DFT results

hexagonal B3C3Sc (P6322) by r²SCAN+rVV10 -> crystal density 2.63 g cm⁻³, E_coh 6.92 eV/atom, electronic density of states at the Fermi level N(EF) 0.085 per eV per atom
rock-salt SbY (Fm-3m) by r²SCAN+rVV10 -> crystal density 5.92 g cm⁻³, E_coh 4.97 eV/atom, electronic density of states at the Fermi level N(EF) 0.111 per eV per atom; vs measured: density 5.97 g/cm³ (cubic), cohesive energy 911 kJ/mol (heats of formation)
monoclinic H4O6TiV (C2) by r²SCAN+rVV10 -> crystal density 3.26 g cm⁻³, decomposition energy ΔEd (compound minus competing phases) 36 meV/atom, E_coh 5.04 eV/atom
cubic Bi3La (Pm-3m) by r²SCAN+rVV10 -> crystal density 10.32 g cm⁻³, decomposition energy ΔEd (compound minus competing phases) 20 meV/atom, E_coh 3.60 eV/atom, electronic density of states at the Fermi level N(EF) 0.54 per eV per atom